DFT results

Q: What does r2SCAN give for Si: silicon with 3 N and 1 Si added, in charge state +1, structure 004d60?
A: The total energy change from the initial state is -1.40 eV.

Q: What does PBEsol give for HfO2: polar orthorhombic HfO2 with 1 La and 2 O added, and 1 Hf removed, in charge state −1, structure c44312?
A: The total energy change from the initial state is 0.24 eV.